Crystal	Space group	Method	Average hole effective mass (r2SCAN) [m_0]	Electron DOS mass [m_0]	Effective electron mass mn* in the direction of lowest mass [m_0]	m*e along the heaviest axis [m_0]	CB to CB+1 separation ΔE at the CBM k-point [eV]	DOS effective mass md* for holes [m_0]
Tl2TeO3	P3	a calculation of effective masses (r2SCAN on HSE06's structure, without spin-orbit coupling)	0.73	1.71	0.58	1.52	1.55	0.74
YAgTe2	P3m1	a calculation of effective masses (r2SCAN on HSE06's structure, without spin-orbit coupling)	0.51	2.08	0.59	1.29	1.50	1.17
TlHS	I4/m	a calculation of effective masses (r2SCAN on HSE06's structure, without spin-orbit coupling)	0.48	0.62	0.35	0.42	0.00	0.50
Li3AuS2	Ibam	a calculation of effective masses (r2SCAN on HSE06's structure, without spin-orbit coupling)	0.50	0.68	0.38	0.47	0.78	0.76
TlAsO3	Pma2	a calculation of effective masses (r2SCAN on HSE06's structure, without spin-orbit coupling)	4.16	0.48	0.43	0.56	1.57	8.55
Bi2TeO6	Cmce	a calculation of effective masses (r2SCAN on HSE06's structure, without spin-orbit coupling)	2.70	0.48	0.47	0.50	1.64	7.02
CaZn3O4	I-42m	a calculation of effective masses (r2SCAN on HSE06's structure, without spin-orbit coupling)	3.04	0.29	0.30	0.30	3.61	3.34
PIN	Imm2	a calculation of effective masses (r2SCAN on HSE06's structure, without spin-orbit coupling)	0.83	0.67	0.34	0.59	0.70	0.89
thallium gallium sulfide	I4/mcm	a calculation of effective masses (r2SCAN on HSE06's structure, without spin-orbit coupling)	0.83	0.39	0.17	0.61	2.79	1.89
Li3AuSe2	Ibam	a calculation of effective masses (r2SCAN on HSE06's structure, without spin-orbit coupling)	0.78	0.62	0.39	0.54	0.50	1.21
Ba2CdWO6	I4/m	a calculation of effective masses (r2SCAN on HSE06's structure, without spin-orbit coupling)	1.01	3.36	1.82	2.12	0.58	9.42
AuAlO2	I-4m2	r2SCAN meta-GGA	1.21	0.83	0.70	0.92	3.17	2.97